a-SiO2 with an OH site density of 4.1 sites/nm², reaction O-H* + HBpin → O-B(pin)* + H2 (HBpin = pinacolborane), 10 Pa gas pressure, 1.45 nm² cell | transition-state theory on r²SCAN+rVV10 (remark: this method missed its lab check on sticking probabilities; one patch of a glass that a learned potential made; the slab has a lower form) | Arrhenius activation energy Ea with the adsorbed state as initial state, T = 250 °C: 1.08 eV | log10 of the prefactor of the reaction from the adsorbed state in s⁻¹ at 250 °C: 11.2 | log k (base 10, k in s⁻¹) for the surface reaction from the adsorbed state at 250 °C: 0.8 | log10 of the reverse rate constant in s⁻¹ at 250 °C: -2.3 | lg of the reactive collision probability at the surface at 250 °C: -7.8